DFT results

We ran PBE on Fe3Ni2Pd4Si3 (P-3m1, no. 164) (remark: doubtful: the average over energy may be far from the value at the Fermi level itself, and can even change the other way) and found that its average DOS within approximately ±0.4 eV of the Fermi level is 0.842 states/eV per atom.
We ran rev-vdW-DF2 on GeSe2 (Pa-3, no. 205) (remark: doubtful) and found that its average DOS within approximately ±0.4 eV of the Fermi level is 0.195 states/eV per atom.
We ran r²SCAN on BP2Sb (P3m1, no. 156) and found that its average DOS within approximately ±0.4 eV of the Fermi level is 0.196 states/eV per atom.
We ran LDA on V4S7Se (R3m) (on the lattice of Hf4S7Se) and found that its average DOS within approximately ±0.4 eV of the Fermi level is 0.794 states/eV per atom, its electron spin polarization in an energy window around E_F is 53.76 % and its maximum local spin moment is 1.224 Bohr magnetons.